1. LaAg4In8 in C2/m: r²SCAN energy of formation -0.20 eV/atom
2. MgSc3In2 in P4/mmm: SCAN+rVV10 (remark: doubtful: it includes the strain energy of another functional's geometry) energy of formation -0.47 eV/atom
3. orthorhombic Mg₄Ce₂PtCu intermetallic in Amm2: PBEsol energy of formation -0.29 eV/atom
4. triclinic Cu₂Ag₂Al₃ intermetallic in P1: PET-MAD-S 1.6 (machine-learned potential) energy of formation -0.04 eV/atom
5. monoclinic Cs₂Sr₄BiSbO₁₀ in C2/m: HSE06 energy of formation -2.08 eV/atom
6. orthorhombic CoCuAl₂ intermetallic in Cmme: r²SCAN energy of formation -0.36 eV/atom
7. hexagonal Sc₃RuGa₂Al₃ intermetallic in P6̄2m: PBEsol energy of formation -0.68 eV/atom
8. tetragonal Cu₂SeTe in I4̄2d: rSCAN energy of formation -0.12 eV/atom
9. monoclinic Zr₃Ti₂NbNi₉ intermetallic in Cm: BEEF-vdW (remark: doubtful: it includes the strain energy of another functional's geometry) energy of formation -0.27 eV/atom
10. monoclinic SrYCuS₃ (strontium yttrium copper sulfide) in P2₁/m: PBEsol energy of formation -1.75 eV/atom
11. trigonal Cs₃F₂Cl in P3̄m1: LDA (remark: doubtful: it includes the strain energy of another functional's geometry) energy of formation -2.56 eV/atom
12. rhombohedral Y₄Ir₂Pd intermetallic in R3̄m: rVV10 (remark: doubtful: it includes the strain energy of another functional's geometry) energy of formation -0.85 eV/atom
13. Ti4AgZn in P4/mmm: HSE06 (remark: doubtful: it includes the strain energy of another functional's geometry) energy of formation -0.11 eV/atom
14. monoclinic Mo₃WRh₈ intermetallic in Cm: SevenNet-0 (machine-learned potential) energy of formation -0.31 eV/atom
15. trigonal Hf₆In₂N (hafnium indium nitride) in P3̄m1: PBEsol energy of formation -0.59 eV/atom
16. rhombohedral Sc₃VO₆ (scandium vanadium oxide) in R3̄: AM05 (remark: doubtful: it includes the strain energy of another functional's geometry) energy of formation -3.27 eV/atom